crystal & symmetry & system & theory & remark & result & experimental value \\
\hline
WMo & C2/m & - & PBEsol & - & density of electronic states g(E) within roughly 0.4 eV on either side of the Fermi level 0.566 states/eV per atom & - \\
Cu2TlSe2 & I4/mmm & (100) surface plane, 3.8 Å thin film & BLYP & doubtful: it includes the strain energy of another functional's geometry & surface energy per unit area 0.03 J m⁻² & - \\
VGe3 & Pm-3n & neutral vanadium antisite on the Ge site, cell size N_atoms = 32 & PBEsol & doubtful & average outward relaxation of the first-neighbor shell around the defect -0.067 angstrom; greatest distance moved by any host atom 0.200 angstrom & - \\
half-Heusler NiZnSb & - & (110) surface plane, 4.1 Å thin film & PBEsol & - & average nearest-neighbor distance ⟨dNN⟩ 2.400 angstrom; slab thickness d between the centres of the outermost atoms 2.388 angstrom; minimum distance between any two atoms 2.337 angstrom & - \\
Ti2Ag & I4/mmm & (001) surface plane, 11.8 Å thin film & r²SCAN & - & work function 3.93 eV & - \\
PdNi3 & P2_1/m & (010) surface plane, 7.2 Å thin film & SevenNet-l3i5 (machine-learned potential) & - & surface energy per unit area 1.92 J m⁻² & - \\
YScTa2O8 & P2 & neutral point defect O_i, cell size N_atoms = 24 & LDA & - & calculated widest band gap in the vicinity of the Fermi level 3.618 eV; calculated gap between the highest occupied and lowest unoccupied levels 3.618 eV & - \\
Bi2SeS2 & Pm & - & PBE+D3(BJ) & - & unit cell dimension a 7.019 angstrom; cell length b 4.057 angstrom; cell length c 9.567 angstrom; ρ_calc 7.046 g/cc; average nearest-neighbor distance ⟨dNN⟩ 2.796 angstrom; β angle of the conventional unit cell 103.9 degrees & - \\
Ag & - & thin film exposing the (111) face, ca. 12 Å thick & r²SCAN & - & work function 4.51 eV & - \\
Sn2GeSiO8 & Imm2 & - & r²SCAN+D3(BJ)-ATM & - & calculated bandgap 2.62 eV & - \\
hexagonal GaTe & P63/mmc & sheet, 3 layers & PBE+D3(BJ) & - & ionization energy 4.70 eV & GaTe (C2/m): ionisation energy 4.95 eV \\
SiO2 & P6_322 & point defect F_O (site 2 of 2), sublattice concentration 1/24 & PW91 & doubtful: it includes the strain energy of another functional's geometry & substitution energy 3.80 eV & - \\
VCoSi & F-43m & (110) surface plane, 5.7 Å thin film & PBEsol & - & surface energy per unit area 2.99 J m⁻² & - \\
CuPt-ordered Ga2PAs & - & (11-20) surface plane, 7.8 Å thin film & PBE & - & conduction band minimum below the vacuum level 3.97 eV & - \\
Na3VO4 & I-42m & - & PET-OMAD-S+D3(BJ) (machine-learned potential) & - & volume per atom 14.4 A^3/atom & - \\
CdMnTe2 & Cmmm & point defect Bi_Te (next to 4 Cd and 2 Mn), sublattice concentration 1/16 & LDA & - & calculated gap between the highest occupied and lowest unoccupied levels 0.000 eV & - \\
HfZrSi2O8 & I-4m2 & - & MACE-MPA-0 (machine-learned potential) & - & highest Gamma-point phonon wavenumber of the calculated cell 959.5 cm-1; mixing energy relative to ZrSiO4 and HfSiO4 in the I41/amd structure 0.472 meV per atom & - \\
HfZr & P-6m2 & Nb substituting for Zr, under -3% of biaxial strain in the (0001) plane, 1 in 18 & PBEsol & - & substitution energy 0.44 eV & - \\
MnFe2Pt & Pmm2 & Pb substituting for Pt (8-fold site), 12.5% Pb & PBE & - & unit cell dimension a 3.252 angstrom; cell length b 4.096 angstrom; cell length c 8.203 angstrom; average nearest-neighbor distance at the 8-coordinate dopant site 2.699 angstrom; relative change in mean atomic volume 1.708 % & - \\
InAs & P3m1 & point defect Mn_In, sublattice concentration 1/18 & r²SCAN+rVV10 & - & calculated gap between the highest occupied and lowest unoccupied levels 0.000 eV & - \\
Cs4SnTe4 & P-43m & - & PBEsol & - & volume per atom 48.9 A^3/atom & - \\
Hf2ZrAl & Pmm2 & - & WC & doubtful: it includes the strain energy of another functional's geometry & mixing energy relative to HfZr and HfAl in the P-6m2 structure -53.24 meV per atom & - \\
PdPtGe & Pm & point defect Zn_Pd (site 1 of 3), 16.7% Zn doping & r²SCAN & - & density of electronic states g(E) within roughly 0.4 eV on either side of the Fermi level 0.200 states/eV per atom & - \\
CoNiSi4 & R-3m & point defect Pt_Co, sublattice concentration 1/4 & PET-OMat-S (machine-learned potential) & - & substitution energy 0.31 eV & - \\
Pt4GeSi3 & Pm & - & PBE & - & density of electronic states g(E) within roughly 0.4 eV on either side of the Fermi level 0.256 states/eV per atom & - \\
chalcopyrite MgGeP2 & - & (110) surface plane, 6.2 Å thin film & PBE & - & calculated direct band gap 0.608 eV & bulk MgGeP2 (sphalerite, F-43m): band gap 2.0 eV \\
Pb3CdSeTe3 & Amm2 & - & PBEsol & - & volume per atom 31.5 A^3/atom & - \\
Li2PdAl & F-43m & neutral point defect Li_Pd, pure-element reservoirs, 32-atom supercell & MS2 & doubtful: it includes the strain energy of another functional's geometry & ΔEf 1.58 eV & - \\
SnOS & P213 & F substituting for O, 1 in 16 & PBE+D3(BJ) & doubtful: it includes the strain energy of another functional's geometry & substitution energy -0.85 eV & - \\
gray antimony (Sb) & - & (0001) surface plane, 7.4 Å thin film & LDA & - & work function 4.42 eV & Sb (R-3m): work function 4.55 eV (polycrystal, preferred literature value) \\
K2Au2GeSe4 & - & thin film exposing the (010) face, film thickness ~10 Å, plane indexed on the ordered lattice, Te replacing the outermost Se atoms & PW91 & - & ionization energy 4.98 eV & - \\
Hf2Ti3CN4 & R3m & neutral point defect N_C, cell size N_atoms = 40 & r²SCAN & - & density of electronic states g(E) within roughly 0.4 eV on either side of the Fermi level 0.353 states/eV per atom & - \\